First-principles data

At the ωB97M-V/SMD//B3LYP-D4 with no outer waters level, [La(C6H4O2)(OH)(H2O)4] in water (distorted pentagonal bipyramidal, singlet, ligand bound by 2 phenolic O; ligand, in any protonation state: catecholate) shows a lowest Wiberg bond order from La to the ligand's phenolic O of 0.39, a highest Wiberg bond order from La to the ligand's phenolic O of 0.40, a Wiberg bond order of the La–hydroxide bond of 0.72, a smallest Wiberg bond order among the La–OH2 bonds of 0.19 and a WBI_max(La–OH₂) of 0.22.